| Formula | Symmetry | Case | Functional | Remark | Result | observed |
|---|---|---|---|---|---|---|
| MgZn3Hg2Te6 | C2 | +0.8% biaxial strain in the (001) plane | HSE06 hybrid DFT | - | longest Hg bond length in the first coordination shell 2.841 Å; perpendicular strain ε_⊥ along the (001) normal -0.968 % | - |
| copper mercury tin sulfide Cu2HgSnS4 | No. 40 | - | DFT (PBEsol) | - | atomic volume 21.0 Å^3/atom | - |
| C2H5NO2 | P1 | at 4 GPa | revM06 | - | computed VBM–CBM gap 8.91 eV | - |
| Li8Se3SO16 | No. 3 | - | HSE06 hybrid DFT | - | computed VBM–CBM gap 5.84 eV | - |
| TiPd2 intermetallic | No. 139 | P = 5 GPa | DFT-LDA | - | DOS near E_F (about ±0.2 eV) 0.696 states/eV per atom; mean magnitude of the group velocity on the Fermi surface 3.266 10⁵ m/s | - |
| Mn2Ag2AsS6 | C2/m | C2/m order with 56% unlike pairs | DFT (PBEsol) | doubtful: the cells may differ in a second way, such as a distortion that only some of them made, so their differences needn't come from the stated change | magnetic moment 0.45 μ_B/atom | - |
| PtCo3Ni | R3m | +0.75% uniaxial strain along [010] | PBEsol+DMFT | - | largest paramagnetic-state d-shell local moment at long times 1.046 μ_B; max. instantaneous d moment 1.714 μ_B; quasiparticle mass enhancement 1/Z 2.506 | - |
| AgAuNiIn intermetallic | No. 156 | - | DFT (PBEsol) | - | B_0 125 GPa | - |
| UPt2Sn intermetallic | No. 194 | +0.8% isotropic strain within the (0001) plane | DFT-LDA | - | DOS near E_F (about ±0.2 eV) 1.560 states/eV per atom; spin polarization near E_F 36.73 %; maximum spin magnetic moment on a single atom 0.918 μ_B; E_strain 1.199 meV/atom; average in-plane stress (tensile positive) 1.208 GPa | - |
| tungsten titanium tantalum oxide WTiTa2O8 | No. 8 | in the WTiV2O8 lattice | HSE06 hybrid DFT | - | computed VBM–CBM gap 0.00 eV | - |
| MnIr2Sn4 intermetallic | No. 166 | - | DFT (PBEsol) | not the ground state | density 11.43 g/cm3; average nearest-neighbor distance ⟨d_NN⟩ 2.747 Å; unit-cell parameter a 4.523 Å; lattice parameter c 22.50 Å; average distance from the Sn site to the atoms in its nearest-neighbour shell 2.963 Å | - |
| tin silicide Sn3Si | No. 44 | - | r2SCAN meta-GGA | - | formation energy per atom 0.13 eV/atom | - |
| C7Br5N | Pc | - | r2SCAN+rVV10 | - | atomic volume 20.1 Å^3/atom | - |
| TiCl2 (titanium dichloride) | No. 42 | +0.5% isotropic strain within the (010) plane | DFT-LDA | doubtful | effective mass of electrons 0.97 m0 | - |
| β-MoSi2 | P6222 | -1% uniaxial strain along [11-20] | HSE06 hybrid DFT | - | optical absorption threshold at 10 per micron 1.714 eV; reflectance (589 nm) 50.50 %; index of refraction at 589 nm 5.671; absorption index k at 589 nm 1.151; index of refraction at 193 nm 3.219; absorption index k at 193 nm 3.438 | unstrained MoSi2 (C11b, I4/mmm): refractive index = 4.778 (single crystal, at 1239.8 nm, in the basal plane, ellipsometry) |
| silver gold aluminum oxide AgAu3Al4O8 | No. 44 | - | DFT (PBEsol) | - | atomic volume 11.0 Å^3/atom | - |
| Mg2La2Sb2C | No. 139 | - | r2SCAN meta-GGA | - | elastic constant C33 100.7 GPa; elastic constant C44 26.59 GPa; Poisson's ratio (Voigt–Reuss–Hill average) 0.228; longitudinal wave speed c_L in a polycrystal 4.471 km/s; polycrystalline transverse sound velocity 2.654 km/s; θ_D from elastic constants 298.3 K | - |
| TaI3Br | No. 12 | - | SCAN | - | effective mass of electrons 1.39 m0 | - |
| barium strontium copper arsenide Ba2SrCu3As3 | No. 155 | R32-ordered, unlike-pair fraction 58% | r2SCAN meta-GGA | - | atomic volume 24.2 Å^3/atom | - |
| Co2Se3 (cobalt(III) selenide) | No. 11 | uniaxial strain ∥ [001]: +1% | r2SCAN meta-GGA | - | atomic volume 17.4 Å^3/atom | - |
| Nb3Mo2Ru intermetallic | No. 65 | -0.75% isotropic strain within the (001) plane | PET-OMAD-S (machine-learned potential) | - | atomic volume 15.8 Å^3/atom | - |
| In8As7Sb | R3 | -1.5% uniaxial strain along [11-20] | DFT (PBEsol) | - | lattice parameter c 12.99 Å; density 6.221 g/cm3; average nearest-neighbor distance ⟨d_NN⟩ 2.641 Å; min. In–1NN distance 2.626 Å; longest In bond length in the first coordination shell 2.837 Å; mean ε_trans 0.428 % | - |
| Ag7Ni3 intermetallic | No. 12 | - | HSE06 hybrid DFT | - | DOS near E_F (about ±0.2 eV) 0.276 states/eV per atom; spin polarization near E_F -22.14 %; maximum spin magnetic moment on a single atom 0.931 μ_B | - |
| CrRh6Pt intermetallic | No. 123 | - | DFT (PBEsol) | - | magnetic moment 0.08 μ_B/atom | - |
| ScGe2InTe5 | P3m1 | on the lattice of ScGe2BiTe5 | MN12-SX | - | computed VBM–CBM gap 0.47 eV | - |
| Ge3Bi2Se6 | No. 160 | - | r2SCAN+rVV10 | - | formation energy per atom -0.25 eV/atom | - |
| Cs2CeCl6 (cesium hexachlorocerate(IV)) | No. 164 | - | DD-r2SCANH | - | computed lowest direct band-gap energy E_dir 5.106 eV | - |
| Fe4Pt3Ni intermetallic | No. 47 | - | EAM (force field) | - | arithmetic mean of the Voigt and Reuss shear moduli 46.86 GPa; VRH-averaged elastic modulus E 129.6 GPa; Poisson's ratio (Voigt–Reuss–Hill average) 0.383; longitudinal wave speed c_L in a polycrystal 4.104 km/s; polycrystalline transverse sound velocity 1.788 km/s; θ_D from elastic constants 260.6 K | - |
| Li2BaSiO4 | I-42m | - | TASK | doubtful: the result may have an error that comes from the set-up or the analysis | effective mass of electrons 1.00 m0 | - |
| indium vanadium fluoride In2VF6 | No. 12 | ferromagnetic | DFT (PBEsol) | - | magnetic moment 0.11 μ_B/atom | - |
| Ni2AuIn intermetallic | No. 216 | - | r2SCAN meta-GGA | - | computed VBM–CBM gap 0.00 eV | - |
| Mn3Co2PtNi2 intermetallic | No. 42 | - | PBEsol+DMFT | - | computed VBM–CBM gap 0.00 eV | - |